| compound | case | functional | Bader net atomic charge of the reacting Ru at the saddle point [e] | Bader net atomic charge of the reacting C at the saddle point [e] | Bader net atomic charge of the reacting H at the saddle point [e] |
|---|---|---|---|---|---|
| bare Ru(0001) slab | reaction BuNH2 → C4H10N* + H* (by C-H scission; BuNH2 = butylamine), 1.01 nm² cell | r2SCAN+rVV10 | 0.08 | -0.14 | -0.06 |